First-principles data

ZnInGaO4 (R3m), Li-for-Zn substitution (Li_Zn), ordered model, charge -1 by GGA-PBEsol => minimum lithium–oxygen separation r_min 1.98 angstrom, spring constant for stretching between lithium and the closest oxygen atom 1.3 eV/Å², distance from Li to each of its 2nd to 4th closest O neighbours 2.02 angstrom, radial force constant k_r between Li and each of the 2nd to 4th closest neighbouring O atoms 0.9 eV/Å², distance between Li and its 5th closest O neighbour 2.56 angstrom, Li–O stretching force constant for the 5th nearest O atom -0.8 eV/Å²
SiO2(101) (α-cristobalite, 4.9 single silanols/nm²), band of the rock of CH2 bonded to two C (mixed with the rock of CH3 bonded to C; one mode per cell) at the reacting site after the step O-H* + Ru(EtCp)(dmpd) → O-Ru(EtCp)* + Hdmpd (dmpd = 2,4-dimethylpentadienyl), 1.6 nm² cell by r²SCAN+rVV10 (remark: such values missed their lab check in r2SCAN+rVV10; the product may have lower forms) => band position (harmonic approximation) 789 1/cm, ν̃_harm with H replaced by ²H 607 1/cm